Compound & Space group & System & Theory & Calculated direct band gap [eV] \\
\hline
Cs$_5$H$_3$F$_2$ & C2/m, monoclinic & - & DFT (r2SCAN) & 3.257 \\
ordered In$_{0.25}$Ga$_{0.75}$P$_{0.75}$As$_{0.25}$ & R3m, rhombohedral & -1% biaxial strain in the (0001) plane & r2SCAN0 & 2.116 \\
AlBiO$_4$ & Cmmm, orthorhombic & - & mBJ & 1.208 \\
MgCd3SeTe3 & R3m & - & HSEsol & 1.520 \\
Rb$_2$NaRhI$_4$Br$_2$ & C2/m, monoclinic & - & DFT (r2SCAN) & 1.691 \\
ZrSi$_2$C$_3$ & Imm2, orthorhombic & - & r2SCAN-L & 0.532 \\
ordered Cd$_{0.75}$Zn$_{0.25}$Te & R3m, rhombohedral & - & DD-RSH-CAM & 1.861 \\
ordered Cd$_{0.25}$Zn$_{0.75}$Se$_{0.75}$Te$_{0.25}$ & R3m, rhombohedral & - & r2SCAN+rVV10 & 1.026 \\